Simulation summary

Y4AsBiSb2 in Cmmm, -1.2% biaxial strain in the (001) plane / r2SCAN / longest distance from Bi to its first shell of neighbours: 3.152 Å / strain normal to the (001) plane: 0.821 %
Na2YBiO4 in P2/m, pressure: 5 GPa / r2SCAN / longest distance from Bi to its first shell of neighbours: 2.373 Å / change in volume: -5.435 %
ordered Ba0.5Ca0.5BiO2I in Amm2, (001) in-plane biaxial strain of +2% / r2SCAN / longest distance from Bi to its first shell of neighbours: 2.257 Å / strain normal to the (001) plane: -1.970 %
LaBiAl2O6 in Imm2, -3% uniaxial strain along [100] / HSE06 / longest distance from Bi to its first shell of neighbours: 3.030 Å / mean transverse strain: 0.619 %
bismuth niobate (BiNbO4) in Cmc21, uniaxial strain ε = +0.75% along [010] / r2SCAN / longest distance from Bi to its first shell of neighbours: 2.810 Å / mean transverse strain: -0.076 %
CuBiS2 in Pnma, uniaxial strain ε = -1.6% along [001] / r2SCAN / longest distance from Bi to its first shell of neighbours: 2.678 Å / mean transverse strain: 0.550 %
bismuth tetratitanate (Bi2Ti4O11) in C2/m, (001) in-plane biaxial strain of +2% / HSE06 / longest distance from Bi to its first shell of neighbours: 2.470 Å / strain normal to the (001) plane: -1.748 %
BiSb3S4Te2 in Cm, uniaxial strain ε = -1% along [010] / r2SCAN+D3(BJ) / longest distance from Bi to its first shell of neighbours: 2.909 Å / mean transverse strain: 0.317 %